Calculated properties

r2SCAN, of the electrons alone, at long wavelengths gives Mg(SCN)2 (P21/c) a refractive index of 1.749 and a birefringence of 0.404.
r2SCAN, of the electrons alone gives KCu3Te2 (C2/m) a refractive index of 2.826.
r2SCAN, of the electrons alone, at long wavelengths predicts that Pb2Si3O8 (I-43m) has a refractive index of 1.805 and a birefringence of 0.000.
r2SCAN, of the electrons alone, at long wavelengths predicts that TlAgTiTe₃ (P2₁/m) has a refractive index of 4.401 and a birefringence of 1.555.
r2SCAN, of the electrons alone gives LiSrBr₃ (Cmcm) a refractive index of 1.821 and a birefringence of 0.019.
r2SCAN, of the electrons alone, at long wavelengths gives Na₃Sc(BO₃)₂ (P3̄) a refractive index of 1.661 and a birefringence of 0.113.
r2SCAN, of the electrons alone, at long wavelengths gives La₃CuSnSe₇ (P6₃) a refractive index of 2.823 and a birefringence of 0.034.
r2SCAN, of the electrons alone, at long wavelengths gives HgZn(SeCN)₄ (I4̄) a refractive index of 1.903 and a birefringence of 0.118.
r2SCAN, of the electrons alone, at long wavelengths gives fresnoite (Ba₂TiSi₂O₈) a refractive index of 1.778 and a birefringence of 0.030. Measurements on Ba2TiSi2O8 (P4bm) find a refractive index of 1.775 (fresnoite) and a size of the birefringence of 0.01 (fresnoite, single crystal, at 589 nm, synthetic).
r2SCAN, of the electrons alone, at long wavelengths predicts that InBr (Cmcm) has a refractive index of 2.615 and a birefringence of 0.276.
r2SCAN, of the electrons alone, at long wavelengths gives PdPtSn₂Se₂ (P2₁) a refractive index of 4.882 and a birefringence of 0.167.
r2SCAN, of the electrons alone, at long wavelengths gives TaO(PO₄) (P4/n) a refractive index of 1.928 and a birefringence of 0.053.
r2SCAN, of the electrons alone, at long wavelengths gives RbTaO₃ (Pm3̄m) a refractive index of 2.270 and a birefringence of 0.000.
r2SCAN, of the electrons alone, at long wavelengths gives ZrV2O6Br2 (P-3m1) a refractive index of 2.043 and a birefringence of 0.050.
r2SCAN, of the electrons alone, at long wavelengths gives RbNaHfO₃ (Cmcm) a refractive index of 1.712 and a birefringence of 0.130.
r2SCAN, of the electrons alone, at long wavelengths gives ZrO(SO₄) (P4/nmm) a refractive index of 1.857 and a birefringence of 0.249.